rutile TiO2, H_i defect, charge 0, spin 1/2, about C1 symmetry, nucleus: Ti with 6 O at 1.97 to 2.12 Å, with the most spin by PBEsol on HSE06 geometries (remark: hardly checked against measurements for such a metal; much of the isotropic part may be the PAW potential's error; the orbital term is left out, and may be large) → ⁴⁷Ti isotropic hyperfine coupling constant 13.9 MHz